PBEsol gives BaAl2Te4 [Cccm] a hole effective mass (harmonic mean over directions) of 0.329 m_e, a polycrystalline shear modulus in the Voigt-Reuss-Hill approximation of 14.84 GPa, a Young's modulus (Voigt–Reuss–Hill average) of 37.02 GPa, an isotropic Poisson ratio (VRH) of 0.247 and an isotropic aggregate V_P of 3.010 km s⁻¹. r2SCAN+rVV10 predicts that ZnPbRb2F6 [Fm-3m, No. 225] has a hole effective mass (harmonic mean over directions) of 0.849 m_e. LDA predicts that AlGaScN3 [Imm2, No. 44] has a hole effective mass (harmonic mean over directions) of 0.497 m_e. r2SCAN+D4 predicts that GaIn3Mg2O8 [R-3m, No. 166] has a hole effective mass (harmonic mean over directions) of 1.357 m_e.